{"formula": "SrAg2Se2", "sg": "R-3m, no. 166", "xc": "r²SCAN", "electron mass (in the ab plane) [m_e]": 0.11, "electron mass (along c) [m_e]": 0.14}
{"formula": "K2Co2PaO6", "sg": "P1, no. 1", "xc": "r²SCAN+U", "electron mass (at 15° from [110]) [m_e]": 7.2, "electron mass (at 15° from a) [m_e]": 9.2}
{"formula": "K3Ni2O4", "sg": "P21/m", "xc": "r²SCAN+U", "electron mass (along b) [m_e]": 9.9, "electron mass (at 12° from [101]) [m_e]": 18}
{"formula": "Na3Ho2ErS6", "sg": "C2/m", "xc": "r²SCAN", "electron mass (along a) [m_e]": 0.48, "electron mass (along b) [m_e]": 0.48, "electron mass (normal to the ab plane) [m_e]": 0.72}
{"formula": "AgSnCl6", "sg": "C2/m, no. 12", "xc": "r²SCAN+rVV10", "electron mass (at 6° from [101]) [m_e]": 3.4, "electron mass (along b) [m_e]": 14}
{"formula": "MoTe2 (molybdenum ditelluride)", "sg": "Cmce, no. 64", "xc": "r²SCAN+rVV10", "electron mass (along b) [m_e]": 0.62, "electron mass (along c) [m_e]": 0.69, "electron mass (along a) [m_e]": 0.73}
{"formula": "V4O5F7", "sg": "P21", "xc": "r²SCAN+U", "electron mass (at 3° from c) [m_e]": 17, "electron mass (at 3° from the normal to the bc plane) [m_e]": 23, "electron mass (along b) [m_e]": 24}
{"formula": "CoIrF6", "sg": "R-3", "xc": "r²SCAN+U", "electron mass (in the ab plane) [m_e]": 18, "electron mass (along c) [m_e]": 14}
{"formula": "PSe", "sg": "C2/m", "xc": "r²SCAN+rVV10", "electron mass (along b) [m_e]": 0.13, "electron mass (at 13° from a) [m_e]": 0.45, "electron mass (at 13° from the normal to the ab plane) [m_e]": 2.0}
{"formula": "Na3PaNp2N6", "sg": "C2/m, no. 12", "xc": "r²SCAN", "electron mass (at 19° from [101]) [m_e]": 3.2, "electron mass (along b) [m_e]": 4.6, "electron mass (at 20° from [10−1]) [m_e]": 16}
{"formula": "Zn3Fe4Mo6O24", "sg": "P-1, no. 2", "xc": "r²SCAN+U", "electron mass (at 18° from [011]) [m_e]": 5.4, "electron mass (at 17° from the normal to the bc plane) [m_e]": 7.0, "electron mass (at 17° from [1−11]) [m_e]": 7.2}
{"formula": "FeOF (iron oxyfluoride)", "sg": "P2_1, no. 4", "xc": "r²SCAN+U", "electron mass (along c) [m_e]": 4.0, "electron mass (along a) [m_e]": 30, "electron mass (along b) [m_e]": 35}
{"formula": "FeCm3O6", "sg": "Cmc21", "xc": "r²SCAN+U", "electron mass (along a) [m_e]": 17, "electron mass (along c) [m_e]": 26}
{"formula": "C7H8CuIN2O2", "sg": "P-1, no. 2", "xc": "r²SCAN+rVV10", "electron mass (at 30° from [10−1]) [m_e]": 4.1, "electron mass (at 19° from [101]) [m_e]": 8.2}
{"formula": "Sb3O2F5", "sg": "P2/c, no. 13", "xc": "r²SCAN+rVV10", "electron mass (along c) [m_e]": 0.94, "electron mass (along b) [m_e]": 0.94}
{"formula": "Zn2Te2O7", "sg": "P1, no. 1", "xc": "r²SCAN", "electron mass (at 13° from [1−10]) [m_e]": 0.68, "electron mass (at 18° from [110]) [m_e]": 0.94, "electron mass (at 8° from c) [m_e]": 5.6}